aqueous-phase Ge-H cleavage reaction between HF and the Ge(SiH3)3-H cluster representing SiGe, extra explicit H2O: 3, etchant: 1 mol/L, pathway: direct, no adduct | ωB97M-V/SMD//B3LYP-D4 (remark: this method missed its lab check) | electronic energy of the reactant complex relative to the separated reactants -18.7 kJ/mol | electronic energy of the transition state relative to the separated reactants (Ge-F forms, Ge-H breaks and H transfer) 112.7 kJ/mol | electronic energy of the product complex relative to the separated reactants -2.0 kJ/mol
wet-etch reaction in which HF in water breaks the Si-Si bond of silicon modeled as a Si(OH)3-SiH2OH cluster, microsolvated by 3 extra waters, 1 mol/L etchant, associative route | ωB97M-V/SMD//B3LYP-D4 (remark: this method missed its lab check) | electronic energy of the reactant complex relative to the separated reactants -45.7 kJ/mol | electronic energy of the first transition state relative to the separated reactants (Si-F forms and H transfer) -15.1 kJ/mol | electronic energy of the first intermediate relative to the separated reactants (adduct) -40.8 kJ/mol | electronic energy of the second transition state relative to the separated reactants (Si-Si breaks) 7.1 kJ/mol | electronic energy of the second intermediate relative to the separated reactants (with the bond broken and a new group on the center) -17.0 kJ/mol | electronic energy of the third transition state relative to the separated reactants (2 H transfers) -2.8 kJ/mol
aqueous reaction Si(NH2)2NH(SiH2NH) (ring cluster model of silicon nitride) + HF with Si–N cleavage at Si(NH2)2-NH, microsolvated by 3 extra waters, 1 mol/L etchant, associative route | ωB97M-V/SMD//B3LYP-D4 (remark: this method missed its lab check) | electronic energy of the reactant complex relative to the separated reactants -52.6 kJ/mol | electronic energy of the first transition state relative to the separated reactants (Si-F forms) -45.4 kJ/mol | electronic energy of the first intermediate relative to the separated reactants (adduct) -116.2 kJ/mol | electronic energy of the second transition state relative to the separated reactants (H transfer) -85.6 kJ/mol | electronic energy of the second intermediate relative to the separated reactants (adduct) -95.4 kJ/mol | electronic energy of the third transition state relative to the separated reactants (Si-N breaks and H transfer) -92.4 kJ/mol
aqueous hydrolysis of the silicon model compound SiH2(OH)-Si(SiH3)3 at the Si-Si bond, +3 explicit H2O, pure H2O, direct, no adduct | ωB97M-V/SMD//B3LYP-D4 (remark: this method missed its lab check) | electronic energy of the reactant complex relative to the separated reactants -36.0 kJ/mol | electronic energy of the first transition state relative to the separated reactants (Si-O forms, Si-Si breaks and H transfer) 42.6 kJ/mol | electronic energy of the intermediate relative to the separated reactants (with the bond broken and a new group on the center) -4.3 kJ/mol | electronic energy of the second transition state relative to the separated reactants (H transfer) 3.4 kJ/mol | electronic energy of the product complex relative to the separated reactants -117.5 kJ/mol
cleavage of the Al–N bond by aqueous Cl⁻ in the Al(OH)2(H2O)-NHAl(OH)2(H2O) cluster model of AlN, plus 3 explicit H2O, etchant conc. 1 M, route beginning with attachment of the incoming group to the metal | ωB97M-V/SMD//B3LYP-D4 (remark: this method missed its lab check; includes the metal's uptake of water; the metal may hold too few waters; forms with a further bridge, which can be much lower, were left out) | electronic energy of the reactant complex relative to the separated reactants -70.8 kJ/mol | electronic energy of the first transition state relative to the separated reactants (Al-Cl forms) -66.5 kJ/mol | electronic energy of the intermediate relative to the separated reactants (with the bond whole and a new group other than water on the metal) -59.4 kJ/mol | electronic energy of the second transition state relative to the separated reactants (Al-N breaks) -14.7 kJ/mol | electronic energy of the product complex relative to the separated reactants -94.0 kJ/mol
the aqueous cleavage of the Si-N bond of Si(NHSiH3)2F-NHSiH3 (a cluster model of silicon nitride) by two HF, 3 further explicit waters, etchant at 1 mol/L, its parts already together, associative path | ωB97M-V/SMD//B3LYP-D4 (remark: this method missed its lab check) | electronic energy of the reactant complex relative to the separated reactants -22.2 kJ/mol | electronic energy of the first transition state relative to the separated reactants (Si-F forms) -16.6 kJ/mol | electronic energy of the first intermediate relative to the separated reactants (adduct) -84.6 kJ/mol | electronic energy of the second intermediate relative to the separated reactants (adduct) -84.5 kJ/mol | electronic energy of the second transition state relative to the separated reactants (Si-N breaks) -54.7 kJ/mol | electronic energy of the product complex relative to the separated reactants -138.6 kJ/mol
the aqueous cleavage of the Si-O bond of SiF2-O in the ring SiF2O(SiH2O)2 (a cluster model of strained SiO2) by HF2⁻, 3 further explicit waters, etchant at 1 mol/L, associative path | ωB97M-V/SMD//B3LYP-D4 (remark: this method missed its lab check) | electronic energy of the reactant complex relative to the separated reactants -43.5 kJ/mol | electronic energy of the first transition state relative to the separated reactants (Si-F forms) -39.2 kJ/mol | electronic energy of the first intermediate relative to the separated reactants (adduct) -60.5 kJ/mol | electronic energy of the second transition state relative to the separated reactants (Si-O forms and H transfer) -47.5 kJ/mol | electronic energy of the second intermediate relative to the separated reactants (adduct) -74.7 kJ/mol | electronic energy of the third transition state relative to the separated reactants (2 H transfers) -53.8 kJ/mol
aqueous hydrolysis of the silicon model compound SiH2(OH)-Si(OH)3 at the Si-Si bond, extra explicit H2O: 3, medium: pure water, mechanism: associative | ωB97M-V/SMD//B3LYP-D4 (remark: this method missed its lab check) | electronic energy of the reactant complex relative to the separated reactants -51.5 kJ/mol | electronic energy of the first transition state relative to the separated reactants (Si-O forms and H transfer) 27.4 kJ/mol | electronic energy of the first intermediate relative to the separated reactants (adduct) 24.9 kJ/mol | electronic energy of the second transition state relative to the separated reactants (Si-Si breaks) 51.6 kJ/mol | electronic energy of the second intermediate relative to the separated reactants (with the bond broken and a new group on the center) 12.7 kJ/mol | electronic energy of the third transition state relative to the separated reactants (3 H transfers) 35.7 kJ/mol